First-principles data

Task: estimate the DFT (r2SCAN) result for interstitial oxygen in hexagonal GaN (charge 0, Cs symmetry, local vibrational mode: the highest of 3, mainly a stretch of N-O).
Answer: harmonic wavenumber 1032 cm-1, harmonic wavenumber (¹⁸O in place of ¹⁶O at the defect's O) 1000 cm-1 and harmonic wavenumber (¹⁵N in place of ¹⁴N at an N 1.46 Å from the defect's O) 1018 cm-1

Q: What does optB88-vdW//rev-vdW-DF2 give for cyclo[CH(CH3)CH2CH2CH2CH2] adsorbed on Al/Sc-terminated Al3Sc(111) (remark: the same calculation in rev-vdW-DF2 missed its lab check)?
A: The adsorption energy (negative if bound) is -0.64 eV and the formation energy (against CH4(g) and H2(g)) is 3.38 eV.

Q: What does PBEsol on HSE06 geometries give for interstitial Fe in monoclinic HfO2 [P21/c] (charge 0, spin 1, about C1 symmetry, nucleus: Hf with 7 O at 2.09 to 2.25 Å and 1 Fe at 2.62 Å, 2.62 Å from the atom with the most spin) (remark: hardly checked against measurements for such a metal; the orbital term is left out, and may be large; the isotropic part lacks core polarization)?
A: The isotropic ¹⁷⁷Hf hyperfine coupling a is -8.10 MHz and the axial ¹⁷⁷Hf hyperfine coupling b (A∥ = a + 2b) is -0.91 MHz.

Q: What does r2SCAN+rVV10 give for a 5-layer stack of H-MoTe2 in AbA CaC AbA CaC AbA stacking (stacking sequence read from the bottom up, capital letters denote anions) (remark: not checked against measurements)?
A: The mean electrostatic potential at layer 5's atoms minus layer 4's (from the bottom) is -54.9 mV and the electron transfer upward from layer 4 to layer 5 is 1.64 ×10¹² cm⁻².

Q: What does r2SCAN ΔSCF on HSE06 geometries give for a Si atom (bonded to 1 O at 1.71 Å and 2 Si at 2.45 Å; 0.0 Å from the defect's centre; at the Si/SiO2 interface at the channel's lower face) at a Si dangling bond (backed by two Si and one O) (charge -1; at the Si/SiO2 interface at the channel's lower face) in a stack of HfO2/nitrided SiO2 on Si(001) (remark: atoms' shifts narrowly missed their lab check; one small model of the interface; the frozen core made Si's shifts 12% too large in test molecules)?
A: The core-level Si 2p binding-energy shift (relative to the mean line inside the Si without the defect) is -0.35 eV.

Task: estimate the r2SCAN+rVV10//rev-vdW-DF2 result for the reaction Al(hfac)(CH3)* → Al(CH3)* + hfac* on Al-terminated θ-CuAl2(001) (hfac: hexafluoroacetylacetonate) (remark: this method puts whole depositions too far uphill; the surface itself rearranges).
Answer: reaction energy (each species adsorbed separately) 0.51 eV

Task: estimate the r2SCAN with semicore states result for an O atom (bonded to 3 In and 1 Ga at 1.92 to 2.35 Å) in non-crystalline In–Ga–Zn oxide with [In]:[Ga]:[Zn] = 4:1:1 (pristine, quenched model 3) (remark: such values missed their lab check; a learned potential made the glass).
Answer: quadrupole coupling C_Q of ¹⁷O -2.74 MHz

Q: What does r2SCAN-D4//ωB97X-D3(BJ) give for the gas-phase ion-pair formation e⁻ + Co(CO)2(NO)(N2) → Co(CO)(NO)(N2)⁻ + CO⁺ + e⁻ (remark: not checked against measurements; the double hybrid and the other functionals disagree)?
A: The thermochemical threshold energy at 0 K is 13.71 eV.

Task: estimate the optB88-vdW//rev-vdW-DF2 result for CH$_3$CHNCH$_3$ on the mixed nickel/silicon-terminated NiSi (111) surface (remark: the same calculation in rev-vdW-DF2 missed its lab check on binding energies).
Answer: harmonic free energy of adsorption at 10 Pa (200 °C) -0.78 eV, harmonic free energy of adsorption at 10 Pa (300 °C) -0.49 eV and harmonic free energy of adsorption at 10 Pa (400 °C) -0.20 eV

Task: estimate the DFT (r2SCAN) result for Cl at the Σ3 (111)[1-10] symmetric tilt grain boundary in fcc Ir (substituting for Ir 2.0 Å from the boundary plane, one solute atom per 0.77 nm²) (remark: this method missed its lab check).
Answer: segregation energy from a substitutional site in bulk Ir (negative if bound) -0.11 eV

Q: What does DFT (r2SCAN) give for the 12 In atoms in amorphous In-Ga-Zn oxide (In:Ga:Zn = 1:4:1) (defect-free, quenched sample 2) (remark: not checked against measurements; a learned potential made the glass)?
A: The standard deviation over atoms of the initial-state In 1s shift is 0.32 eV, the lowest initial-state In 1s binding-energy shift (relative to their mean) is -0.43 eV and the highest initial-state In 1s binding-energy shift (relative to their mean) is 0.49 eV.

Q: What does harmonic transition-state theory on rev-vdW-DF2 give for the reaction RhCp(CO)2* → Rh(cyclo[CCHCHCHCH])(CO)2* + H* on Rh(111) (remark: this method missed its lab check on barriers; a ligand is bound by another atom than usual; it probably has a faster way to split)?
A: The log10 of the backward rate constant in s⁻¹ (300 °C, per site at unit coverages) is 1.6.

Task: estimate the HSE06-D3(BJ)//r2SCAN+rVV10 result for the reaction [C4H9S]* + Ru(tmm)(CO)3 → [C4H9S]Ru(tmm)(CO)2* + CO (Ru(tmm)(CO)3 = tricarbonyl(trimethylenemethane)ruthenium) at a full inhibitor layer of butanethiol (bound by BuSH + OH* → C4H9S* + H2O; 5.2 per nm²) on amorphous InGaZnO$_4$ surface bearing 6.9 OH groups per nm² (1.16 nm² of surface per supercell) (remark: not checked against measurements; one patch of a glass that a learned potential made; the slab has a lower form).
Answer: reaction energy (from the separated reactants to the adsorbed products) 2.54 eV and reaction energy (from the separated reactants to the separated products) 2.18 eV

Q: What does r2SCAN+rVV10 give for 1,3-dimethylimidazol-2-ylidene adsorbed on dried amorphous SiO2, with strained, exposed Si and 1.4 free OH per nm² (intact molecule, surface coverage 0.69 nm^-2) (remark: this method missed its lab check; one small patch, and a learned potential made the glass; the surface is metastable, as it has a lower form)?
A: The adsorption energy (negative if bound) is -2.86 eV.

Task: estimate the ωB97X-D3(BJ) result for the gas-phase silylation Al(CH3)2Cl + SiH2Cl2 → Al(SiHCl2)(CH3)2 + HCl.
Answer: Al-Cl distance (reacting bond in the first reactant) 2.11 Å, Al-Cl Mayer bond order (reacting bond in the first reactant) 1.14, Hirshfeld charge on the Al in the first reactant 0.58 e, H-Si distance (reacting bond in the second reactant) 1.47 Å and H-Si Mayer bond order (reacting bond in the second reactant) 0.94

Task: estimate the HISS result for a gold-for-silicon substitution in beta-Si$_3$N$_4$ (net spin moment: 2 μB for charge +1, 1 μB for charge 0) (remark: the spin is unsure; such values missed their lab check).
Answer: vertical emission energy if radiative (electron capture at charge +1) 5.25 eV, vertical photoionization energy (electron release from charge 0) 6.58 eV and vertical photoionization energy (hole release from charge +1) 1.38 eV

Task: estimate the ωB97M-V without VV10//ωB97X-D3(BJ) result for gaseous Ge(NMe2)3 (name: tris(dimethylamido)germanium).
Answer: dipole moment 0.09 D

Task: estimate the HSE06 on r2SCAN geometries result for an O atom (bonded to 2 In and 2 Ga; to 2 In and 1 Ga without the defect; 3.44 Å from the defect) at an O vacancy holding one H (charge -1; as H on metal; the missing O was bonded to 2 In and 1 Zn; nearest metals Ga at 1.1 Å, Zn at 1.8 Å, Zn at 2.0 Å, In at 3.3 Å and Zn at 3.4 Å) in non-crystalline In–Ga–Zn oxide with [In]:[Ga]:[Zn] = 3:1:1 (remark: such values missed their lab check; a learned potential made the glass; it may ionize in a larger cell; metals trap two of the electrons, and in HSE06 such forms are almost never as stable as charge +1).
Answer: quadrupole coupling C_Q of ¹⁷O 2.57 MHz

Task: estimate the PBEsol on r2SCAN geometries result for vacancy-mediated migration of platinum in NiAl [Pm$\bar{3}$m] (replacing nickel, paired with a vacancy on the Ni sublattice, rich limits from elemental solids or vacancy formation energy falling to zero, secondary compounds ignored) (remark: the same calculation in r2SCAN missed its lab check; diffusion in real samples may be far faster).
Answer: activation energy of diffusion with equilibrium vacancies (Ni-rich) 3.95 eV and activation energy of diffusion with equilibrium vacancies (Al-rich) 2.83 eV

Q: What does scalar-relativistic ωB97M-V give for the Mg–Cl pair (neutral atoms, isolated) (lowest potential curve found, separated-atom asymptote set to zero) (remark: not checked against measurements)?
A: The interaction energy (0.4 Å apart) is 996.9 eV, the interaction energy (0.45 Å apart) is 755.2 eV, the interaction energy (0.5 Å apart) is 558.8 eV, the interaction energy (0.6 Å apart) is 315.3 eV, the interaction energy (0.7 Å apart) is 189.7 eV and the interaction energy (0.8 Å apart) is 121.3 eV.

Task: estimate the optB88-vdW//rev-vdW-DF2 result for Sc$_2$Al [P6$_3$/mmc].
Answer: harmonic enthalpy of formation at 298 K -0.380 eV/atom

Q: What does r2SCAN with semicore states give for an In atom (bonded to 6 O at 2.11 to 2.28 Å) in amorphous In-Zn oxide (In:Zn = 2:1) (defect-free, quenched sample 2) (remark: such values missed their lab check, which had only other elements; a learned potential made the glass)?
A: The quadrupole coupling C_Q of ¹¹⁵In is 73 MHz.

Task: estimate the DFT (r2SCAN) result for a phosphorus-for-sulfur substitution complexed with interstitial hydrogen in molybdenite (MoS$_2$) [P6$_3$/mmc] (2H polytype, at the measured lattice, charge 0, C3v symmetry, atom: the defect's P, with 1 H and 3 Mo as neighbours).
Answer: on-site force constant (stiffest axis, with all other atoms held) 38.4 eV/Å², on-site force constant (middle axis, with all other atoms held) 15.3 eV/Å² and on-site force constant (softest axis, with all other atoms held) 15.1 eV/Å²

Q: What does r2SCAN-D4/SMD//B3LYP-D4 with no outer waters and a literature proton hydration energy give for the aqueous half-reaction [IrCl6]²⁻ + e⁻ ⇌ [IrCl6]³⁻ (remark: the same calculation in ωB97M-V/SMD missed its lab check; the method's mean absolute error on like measurements is 0.26 V)?
A: The standard reduction potential vs SHE is 0.08 V.

Task: estimate the r2SCAN+SOC + Boltzmann transport with a constant relaxation time result for ScCu$_4$Sn [F$\bar{4}$3m] (relaxed using the r2SCAN functional) (remark: the same calculation in r2SCAN missed its lab check on Hall coefficients for a constant mean free path; the lattice has imaginary phonons at 295 K in one or more functionals).
Answer: ordinary weak-field Hall coefficient at 295 K (negative if electron-like) -3.58 ×10⁻¹⁰ m³/C

Q: What does ωB97M-V//ωB97X-D3(BJ) give for gaseous CuCp(NH3) (name: ammine(cyclopentadienyl)copper)?
A: The change in the cation's energy on relaxing from the neutral's geometry is -0.10 eV.

Task: estimate the HSE06 on r2SCAN geometries result for an O atom (neighbours Ga at 1.83 Å (which has 2 O), Ga at 1.87 Å (4 O), Ga at 1.90 Å (5 O); 2.84 Å from the defect) at an O vacancy holding one H (charge 0; as H on metal; the missing O was bonded to 2 In and 1 Ga; nearest metals Ga at 1.9 Å, In at 2.0 Å, In at 2.3 Å, Ga at 3.3 Å and Zn at 3.4 Å) in amorphous In-Ga-Zn oxide (In:Ga:Zn = 3:2:1) (remark: a learned potential made the glass; it may ionize in a larger cell; this form is never the stable one in HSE06).
Answer: net s spin on the atom (in its PAW sphere) 0.007 electrons and net p spin on the atom (in its PAW sphere) 0.060 electrons

Task: estimate the r2SCAN+rVV10 result for a free-standing (101) film of 5 cation layers cut from tetragonal (P42/nmc) ZrO2 (indexed on a 3.6 × 3.6 × 5.2 Å cell, with 1 H2O taken up on each face per 45 Å² cell) (remark: not checked against measurements).
Answer: change from the bulk in the spacing between cation layers 1 and 2 (counted from the surface, mean of both faces) -0.5 % and change from the bulk in the spacing between cation layers 2 and 3 (counted from the surface, mean of both faces) 0.0 %

Q: What does r2SCAN+rVV10 give for O-deficient, Y-doped monoclinic ZrO$_2$ (P21/c), 6.25% of cation sites holding Y and 1.56% of O sites empty for charge neutrality (lattice-matched to the polar phase's (001) plane under +1% biaxial strain, own minimum-energy orientation, cation disorder from a single Zr$_{30}$Y$_2$O$_{63}$ SQS) (remark: not checked against measurements)?
A: The shortest edge of the pseudocubic cell is 5.127 Å, the middle edge of the pseudocubic cell is 5.270 Å and the longest edge of the pseudocubic cell is 5.333 Å.

Task: estimate the r2SCAN+rVV10 result for the band of the rock of SiH3 bonded to Si (2 modes per cell) at the reacting site after the step Si2H6(g) → Si2H5* + H* (at two bonded surface atoms (bare Ge and bare Ge)) on otherwise H-covered Ge(110) (1.4 nm² cell) (remark: the product may have lower forms).
Answer: harmonic wavenumber of the band's lowest mode 497 cm-1 and harmonic wavenumber of the band's highest mode 511 cm-1

Q: What does r2SCAN+rVV10 with PBEsol's Born charges and ε∞ give for rutile TiO2 with 2 Y for Ti and 2 interstitial H in 8 formula units (lowest arrangement found, stress-free, space group Ima2, the ideal rutile cell's axes a ≤ b, single domain at 0 K and fixed strain) (remark: this method missed its lab check; undoped rutile TiO2 comes out much too soft)?
A: The mean static permittivity is 46.2, the static permittivity along a is 40.9, the static permittivity along b is 40.9 and the static permittivity along c is 56.8.

Task: estimate the r2SCAN-D4//ωB97X-D3(BJ) result for the gas-phase reaction MoO2Br2 + Si(OSiH3)3 → MoO2Br + SiBr(OSiH3)3 (second reactant: a molecular model of an E′ centre, which is a threefold Si with an unpaired electron; surface modeled: silica) (remark: not checked against measurements; part of the path wasn't followed, so the barrier may be higher).
Answer: transition-state enthalpy at 298 K (relative to the separated reactants, doublet path) -22.2 kJ/mol